amorphous InGaZnO4 (cooled at 270 K/ps), Zn atom (bonded to 3 O at 1.88 to 1.94 Å), defect-free, quenched sample 6; DFT-r2SCAN (remark: such values missed their lab check; a learned potential made the glass); zinc-67 quadrupolar coupling C_Q: 48.5 MHz; EFG tensor asymmetry: 0.54